First-principles data

With r2SCAN+rVV10, we obtain for the band of the O-H stretch of hydrogen-bonded OH bonded to Si (one mode per cell) at the reacting site after the step O-H* + O-HfI3* → (O)2HfI2* + HI (earlier: HfI4 binds at O-H and loses I as HI) on amorphous SiO2 with 4.1 OH per nm² (1.5 nm² cell) (remark: such values missed their lab check in r2SCAN+rVV10; one small patch, and a learned potential made the glass; the product may have lower forms) a band position (harmonic approximation) of 3566 cm-1 and a harmonic band position after H → D exchange of 2601 cm-1. Calculations on a gain peak (mostly the bend of NH bonded to two Si; the higher in wavenumber of 2 such) in the infrared difference spectrum (after less before, reacting groups only, field normal to the surface, 20 cm-1 line width) of the step N-H* + SiCl4 → N-SiCl3* + HCl on β-Si3N4(0001) with 6.0 NH2/nm² and 6.0 NH/nm² (1.5 nm² cell) with r2SCAN+rVV10 (remark: such values missed their lab check in r2SCAN+rVV10; the product may have lower forms) yield a band position (harmonic approximation) of 1289 cm-1.